Computed values

Q: What does RPBE give for cubic perovskite BiAlO$_3$ (at 2.5 GPa) (remark: doubtful: it includes the strain energy of another functional's geometry)?
A: The ΔH relative to R3c is 33.45 meV per atom.

Task: estimate the rVV10 result for W3MoSe8 (space group Imm2) (+1.5% uniaxial strain along [001]).
Answer: cell volume per atom 22 A^3/atom

Task: estimate the PBEsol result for Mg$_3$InGaO$_6$ (space group R3m, no. 160) (-3% uniaxial strain along [0001]).
Answer: cell volume per atom 12 A^3/atom

Q: What does r2SCAN give for ordered InSb$_{0.5}$As$_{0.5}$ (space group P3m1, no. 156) (remark: without LO-TO splitting)?
A: The highest Γ-point phonon frequency is 211 cm⁻¹.

Q: What does PBE+U give for ordered Cs$_{0.5}$Rb$_{0.5}$CrF$_4$ (space group Pmmn, no. 59)?
A: The E$_f$ is -3.1 eV/atom.

Task: estimate the PBEsol result for 2H-indium monoarsenide.
Answer: softest optical mode frequency at q = 0 (negative if unstable) 37.21 cm⁻¹

Q: What does PBEsol give for cubic perovskite GeTiO$_3$?
A: The VRH Poisson's ratio is 0.306, the polycrystalline longitudinal sound velocity is 8.001 km s⁻¹, the polycrystalline shear wave velocity is 4.231 km s⁻¹ and the elastic-constant Debye temperature T$_D$ is 626.8 K.

Q: What does LDA give for Nb$_3$WC$_4$ (space group Pm$\bar{3}$m, no. 221) (remark: doubtful)?
A: The average DOS within approximately ±0.2 eV of the Fermi level is 0.385 states/eV per atom.